bimolecular gas-phase abstraction step H + Si(CH3)4 → Si(CH2)(CH3)3 + H2 | r²SCAN-D4//ωB97X-D3(BJ) (remark: the same calculation in ωB97M-V missed its lab check on activation energies) | activation enthalpy ΔH‡ at 298 K for the doublet pathway from isolated reactants 8.0 kJ/mol
Rh substituting for one Nb atom at a depth of 2.2 Å in Nb(110) | r²SCAN+rVV10 on rescaled rev-vdW-DF2 geometries (remark: the same calculation in rev-vdW-DF2 missed its lab check on pure metals) | energy to replace one niobium atom with rhodium using the elemental solids as reservoirs -0.97 eV | energy of segregation from the corresponding site 4.6 Å deep to this site (negative if favorable) 0.50 eV
amorphous SiO2 with 1.4 free OH per nm², reaction Si(CH3COO)3* + CH3COOH(g) → Si(CH3COO)4* + H* (on O) at a top Si atom (originally bonded to 4 O), 1.45 nm² cell | HSE06-D3(BJ)//r²SCAN+rVV10 (remark: not checked against measurements; a state may be metastable; another Si also takes a fifth neighbour, which the equation doesn't show; one patch of a glass that a learned potential made; the site is in a strained three-membered ring; the surface is metastable, as it has a lower form) | reaction energy of ligand uptake -0.63 eV
cubic La2O3 in Ia-3, interstitial F, in the growth that favours it most, with chemical potentials relative to the elements of -3.83 eV for F | r²SCAN with HSE06 band edges (remark: a lower state may be missing; the guest may have taken a host atom's site; not checked against measurements) | E_f(q = +1, E_F = E_VBM) 0.03 eV
4H-carborundum, Sc–Mg complex (Sc_Si–Mg_Si), 4H polytype, charge +1, spin 2, on the hexagonal site of Si and the quasi-cubic site of Si, about Cs symmetry, nucleus: Si with 4 C at 1.86 to 1.89 Å, 5.98 Å from the atom with the most spin, mean of 2 alike | HSE (remark: the ground state is unsure) | local spin population from Voronoi analysis 0.003 electrons | s-orbital spin population in the atom's PAW sphere -0.003 electrons | integrated p spin density inside the atomic PAW sphere -0.003 electrons | integrated d spin density inside the atomic PAW sphere 0.010 electrons
an Al vacancy near the interface of SiO2 on the polar faces of Al0.25Ga0.75N, 3.1 Å into the Al0.25Ga0.75N from interface 1, the metal face, (0001), of Al0.25Ga0.75N against SiO2, at a site bonded to 4 N | HSE (remark: one site in one model; the defect moves or rebonds away from this site; this method missed its lab check) | Fermi contact coupling of 14N at the atom carrying the most spin, charge state +4 31.2 MHz
monoclinic zirconium oxide in P21/c, native O interstitial (O_i), net spin 1 μB at charge +1 and 0 μB at charge 0 | r²SCAN (remark: one charge is never the lowest (negative U); the host also self-traps holes; such energies were too low in their lab check) | vertical optical transition energy for hole ionization at q = +1 1.93 eV
θ-aluminium oxide in C2/m, H–N complex (H_i–N_O), charge +1, spin 1/2, on the O site with 3 Al at a mean 1.79 Å, about C1 symmetry, nucleus: Al with 5 O at 1.87 to 2.03 Å and 1 N at 1.91 Å, 1.91 Å from the atom with the most spin | r²SCAN on HSE06 geometries (remark: this charge is never the stable one; the isotropic part lacks core polarization) | ²⁷Al Fermi contact coupling A_iso -30.0 MHz | axial part b of the aluminum-27 hyperfine interaction (A∥ = A_iso + 2b) 0.64 MHz
amorphous Ga2O3 (a-Ga2O3), O atom (neighbours Ga at 1.83 Å (which has 4 O), Ga at 1.91 Å (5 O), Ga at 2.05 Å (5 O); 2.73 Å from the defect) at an O vacancy holding one H (charge 0; as H on metal; the missing O was bonded to 4 Ga; nearest metals Ga at 1.7 Å, Ga at 2.2 Å, Ga at 2.2 Å, Ga at 2.3 Å and Ga at 3.4 Å) | r²SCAN (remark: a learned potential made the glass; this form is never the stable one in HSE06) | s-orbital spin population in the atom's PAW sphere 0.010 electrons | p component of the local spin magnetization in the PAW sphere 0.042 electrons
H3PO4 pathway for Si–O cleavage of the SiO_xN_y model cluster Si(OSiH3)2(NH2)-OSiH3 in water, 3 further explicit waters, etchant at 1 mol/L, a second alternative to the lowest path found, associative path | PBE0-D3(BJ)/SMD//B3LYP-D4 (remark: this method missed its lab check) | Gibbs energy of activation at 25 °C taken as the largest increase from the reactants or any preceding minimum 55.0 kJ/mol
thermal ALD of Ru on Ru(10-11) from Ru(C6H6)(chd), then O3, then H2, doses: 10 Pa for 2 s then 100 Pa for 10 s then 100 Pa for 10 s, with 5 s purges, chd: 1,3-cyclohexadiene | a mean-field microkinetic model on RPBE//rev-vdW-DF2 (worse than guessing on published processes) (remark: this model missed its lab check; the model has no sink for the precursor's carbon, so any that stays limits growth; saturation is unsure, as dense layers rebuild the surface; etching; that may be false, as this functional puts deposition too far uphill; etching may be this functional's error) | net Ru deposition per ALD cycle at 400 °C -0.47 atoms/nm²
orthorhombic antipolar HfO2 (space group No. 61, Pbca) containing barium on 6.25% and molybdenum on 6.25% of its cation sites, stress-free, one quasi-random Hf28Ba2Mo2O64 cell | r²SCAN+rVV10 (remark: not checked against measurements) | computed VBM–CBM gap (counting any defect levels) 1.59 eV
monoclinic hafnium dioxide in P21/c, Si–Sc complex (Si_Hf–Sc_Hf), charge 0, spin 1/2, about C1 symmetry, nucleus: Sc with 6 O at 2.05 to 2.27 Å, part of the defect, 3.04 Å from the atom with the most spin | PBEsol on HSE06 geometries (remark: not checked against measurements; a lower, rearranged state exists) | nuclear quadrupole coupling constant of ⁴⁵Sc -32.7 MHz
cubic yttrium(III) oxide in Ia-3, vacancy–N complex (V_Y–N_O), charge -3, spin 1/2, on the Y site with 6 O at a mean 2.28 Å, about C1 symmetry | PBEsol on HSE06 geometries | combined contribution of all nitrogen atoms to the net spin magnetisation 0.86 electrons | combined contribution of all oxygen atoms to the net spin magnetisation 0.12 electrons | combined contribution of all yttrium atoms to the net spin magnetisation 0.02 electrons
gas-phase dissociative ionization e⁻ + NbCl5(PMe3) → NbCl5⁺ + PMe3 + 2 e⁻ | PBE0-D3(BJ)//ωB97X-D3(BJ) (remark: not checked against measurements) | E_th (thermochemical, 0 K) 11.44 eV
rutile titanium(IV) oxide, Os-for-Ti substitution (Os_Ti), charge +3, spin 1/2, about D2h symmetry, nucleus: Ti with 6 O at 1.91 to 2.09 Å, 3.64 Å from the atom with the most spin, mean of 4 alike | PBEsol on HSE06 geometries | local spin population from Voronoi analysis 0.009 electrons
clean (10-10) facet of AlN, ordered monolayer of the amine C4H11N (R-NH2 → RNH2*, R = butyl), 4.32 molecules per nm², 2 per cell | BEEF-vdW on rev-vdW-DF2 geometries (remark: not checked against measurements; protons moved, so the layer isn't quite the equation's product) | reaction energy per molecule relative to the uncoated surface and gas-phase molecules (negative = favorable) -2.46 eV
gaseous SnPhCl3, name: trichloro(phenyl)tin | binary-encounter-Bethe (BEB) theory on G0W0 levels//ωB97X-D3(BJ) (remark: this method missed its lab check) | maximum total ionisation cross section by electron impact 27.0 Å²
reactant complex of the gas-phase protolysis Ru(acac)2(CO)2 + H2O2 → Ru(acac)(OOH)(CO)2 + Hacac, singlet; Hacac: acetylacetone (enol), acac: acetylacetonate | ωB97X-D3(BJ) | entropy relative to the separated reactants at 298 K and 1 bar -161.1 J/(mol K) | total Hirshfeld charge of the reactant 1 fragment 0.13 e
orthorhombic Hf0.5Zr0.5O2(100) on amorphous SiO2, O vacancy with added 2 H (charge -2; 0.1 Å into the amorphous SiO2 from the interface; nearest its centre are Si at 1.0 Å, H at 1.4 Å and H at 1.5 Å) in a stack | PBEsol on HSE06 geometries (remark: atoms' shifts narrowly missed their lab check; one small model of the interface; the alloy is an ordered stand-in) | initial-state Si 2p XPS shift produced by the defect at a single atomic site 3.9 Å from its center -0.86 eV
a single W adatom on two layers of pseudomorphic Ru on Ir(111) | GGA-PBEsol (remark: not checked against measurements; the added element's arrangement is assumed) | lowest hopping diffusion barrier 0.609 eV
a-InGaO (In:Ga = 1:1), O atom (neighbours Ga at 1.81 Å (which has 4 O), In at 2.07 Å (6 O), In at 2.17 Å (5 O)), defect-free, quenched sample 5, 1 eV broadening, energy scale calibrated to ZnO's measured peak | r²SCAN with a full core hole (remark: such values missed their lab check; a learned potential made the glass) | rising-edge energy at 0.25 Mb in the O K-edge absorption spectrum 531.94 eV | O K-edge XAS centroid (528–548 eV) 538.60 eV | 1st peak energy in O K-XANES (of 4 peaks) 533.3 eV | O K-edge XAS peak position (peak 2 of 4) 535.0 eV | O K-edge absorption peak energy (3rd of 4 peaks) 538.9 eV | position of the 4th of 4 absorption peaks at the O K edge 541.7 eV
a-In–Ga–Zn–O with cation ratio In:Ga:Zn = 5:1:6, O atom (of a hydroxyl; neighbours In at 2.14 Å (which has 6 O), In at 2.40 Å (5 O); H at 0.988 Å; 0.99 Å from the defect) at an O vacancy holding two H (charge +2; as one H on metal and a hydroxyl; the missing O was bonded to 2 In and 1 Ga; nearest metals Ga at 1.8 Å, In at 2.3 Å, In at 2.4 Å, Zn at 3.4 Å and Zn at 3.7 Å) | r²SCAN ΔSCF (remark: a learned potential made the glass; without the cell's charged background, about 0.2 eV higher per unit of positive charge) | O 1s BE shift vs. mean O BE of the defect-free film 0.90 eV
gadolinium-doped Hf0.5Zr0.5O2 in the polar Pca2_1 phase, Gd on 12.5% of cation sites with compensating V_O on 3.12% of O sites, (001) film at +2% biaxial strain, one quasi-random Hf14Zr14Gd4O62 cell, uniform polarization reversal with oxygen crossing the cation planes, through Pbcm | r²SCAN+rVV10 (remark: not checked against measurements) | ferroelectric switching barrier 168.8 meV per formula unit | energy of the polarization-reversed state with respect to the starting state, for a fixed dopant arrangement 27.1 meV per formula unit | P_s = ΔP/2 along the c axis 69.6 μC/cm2